With r²SCAN + T-matrix and Boltzmann transport, we obtain for the F_C defect in 3C-silicon carbide (charge state +2, 1 unpaired electron, free-carrier scattering neglected) (remark: this method missed its lab check on dopants that give free carriers; the defect's scattering is probably a little low; leaves out scattering by the defect's spin or reorientation; may not be converged in the phonon mesh; rough, as an atom is too loosely held to be harmonic) a threshold defect concentration (lowering the lattice thermal conductivity at 300 K by 10%) of 2.8e+18 cm⁻³ and a threshold defect concentration (lowering the lattice thermal conductivity at 300 K by 50%) of 3.8e+19 cm⁻³.

With PBEsol (partly with r²SCAN force constants) + T-matrix and Boltzmann transport, we obtain for a vacancy on Sb's site in AlSb (F-43m) (charge +1, no free-carrier scattering) (remark: the same calculation in r2SCAN missed its lab check on dopants that give free carriers; the defect's scattering is probably a little low; a lower structure may have been missed; this charge state may not be the stable one; rough, as an atom is too loosely held to be harmonic) a threshold defect concentration (lowering the lattice thermal conductivity at 300 K by 10%) of 1.2e+18 cm⁻³ and a threshold defect concentration (lowering the lattice thermal conductivity at 300 K by 50%) of 2e+19 cm⁻³.